surface reaction TiF4* + AlI2* → AlFI2* + TiF3* on the Al-terminated γ-TiAl(110) surface by r2SCAN+rVV10//rev-vdW-DF2 (remark: this method puts whole depositions too far uphill; the energy of spin polarization is rev-vdW-DF2's; the slab's lower magnetic state isn't used) => ΔE_rxn (species adsorbed separately) 0.60 eV
SiOC(CH3)(CHC(CH3)(O))* → acac* + Si* on the Ru(10-15) surface, acac: acetylacetonate by r2SCAN+rVV10//rev-vdW-DF2 (remark: not checked against measurements) => ΔE_rxn (species adsorbed separately) -0.25 eV
HfF4(100) with one added HfF4 unit, ligand transfer F* + Hhfac → hfac* + HF, which hands hfac to the added Hf atom (originally bonded to 6 F), 1.52 nm² cell by HSE06-D3(BJ)//r2SCAN+rVV10 (remark: not checked against measurements; the product has a lower form) => reaction energy ΔE = E(separated products) − E(separated reactants) -0.11 eV, E_des of the gaseous product 0.38 eV
pristine W(110), reaction [C4H10N]* + MoCl5 → Cl* + [C4H10N]MoCl4* at a full inhibitor layer of butylamine (bound by BuNH2 → C4H10N* + ½ H2; 6.1 per nm²), less one molecule per cell,, simulation cell cross-section 1.48 nm² by optB88-vdW//r2SCAN+rVV10 (remark: not checked against measurements) => reaction energy to the adsorbed products, relative to the separated reactants -2.62 eV, net reaction energy with reactants and products at infinite separation 0.32 eV
reaction CNH2* → NH2* + C* on Ni/Si-terminated NiSi(010) (axes b < a < c) by optB88-vdW//rev-vdW-DF2 (remark: not checked against measurements) => ΔE_rxn (species adsorbed separately) -0.37 eV
CH2OH(ads) → CHOH(ads) + H(ads) on the Co(0001) surface by rev-vdW-DF2 (remark: not checked against measurements) => ΔE_rxn (species adsorbed separately) -0.26 eV
the reaction CH* + O* → OH* + C* on Mo(110) by optB88-vdW//rev-vdW-DF2 (remark: not checked against measurements) => ΔE_rxn (species adsorbed separately) 1.16 eV
loss of one F atom from adsorbed AlCl3F to the surface, forming AlCl3* and F*, on Al-terminated RuAl(100) by RPBE//rev-vdW-DF2 (remark: this method puts whole depositions too far uphill) => ΔE_rxn (species adsorbed separately) 0.16 eV
the reaction Al(CH3)2Br* → Al(CH3)2* + Br* on Al-terminated Al3Ta(110) by optB88-vdW//rev-vdW-DF2 (remark: this method puts whole depositions too far uphill) => ΔE_rxn (species adsorbed separately) 0.33 eV
the reaction SiBr2CH3* → SiBrCH3* + Br* on Si-terminated tetragonal WSi2(112) by r2SCAN+rVV10//rev-vdW-DF2 (remark: not checked against measurements) => ΔE_rxn (species adsorbed separately) -0.51 eV
amorphous SiO2 with 4.1 OH per nm², reaction O-H* + MoCl5 → O-MoCl4* + HCl, 1.45 nm² cell by optB88-vdW//r2SCAN+rVV10 (remark: not checked against measurements; one patch of a glass that a learned potential made; the slab has a lower form) => reaction energy to the adsorbed products, relative to the separated reactants -0.80 eV, net reaction energy with reactants and products at infinite separation -0.40 eV, overall reaction energy, separated reactants to separated products (annealed surface) -0.63 eV, by-product desorption energy 0.40 eV
SiFN(CH3)2(ads) → N(CH3)2(ads) + SiF(ads) on CoSi2(111) with Si termination by r2SCAN+rVV10//rev-vdW-DF2 (remark: not checked against measurements) => ΔE_rxn (species adsorbed separately) -0.18 eV
reaction Ru(cyclo[CCHCHCHCHCH])* → Ru* + cyclo[CCHCHCHCHCH]* on Ru/Si-terminated CsCl-type RuSi(110) by rev-vdW-DF2 (remark: this method puts whole depositions too far uphill) => ΔE_rxn (species adsorbed separately) 0.67 eV
pristine (100) surface of TiN, reaction Mo(NtBu)2(NMe2)2 → Mo(NtBu)2(NMe2)* + NMe2* (Mo(NtBu)2(NMe2)2 = bis(tert-butylimido)bis(dimethylamido)molybdenum) at a full inhibitor layer of acetic acid (bound by AcOH → C2H3O2* + ½ H2; 5.6 per nm²), simulation cell cross-section 1.78 nm² by optB88-vdW//r2SCAN+rVV10 (remark: not checked against measurements; a surface atom is drawn up, over an unknown barrier; the inhibitors move aside, over an unknown barrier) => reaction energy to the adsorbed products, relative to the separated reactants 2.54 eV
the reaction CH2* → CH* + H* on Si-terminated Mo5Si3(110) by RPBE//rev-vdW-DF2 (remark: not checked against measurements) => ΔE_rxn (species adsorbed separately) -0.02 eV
cyclo[CCCHCHCH]* -> CCHCHCHC* on Al/Ir-terminated IrAl(110) by r2SCAN+rVV10//rev-vdW-DF2 (remark: not checked against measurements) => ΔE_rxn (species adsorbed separately) -0.40 eV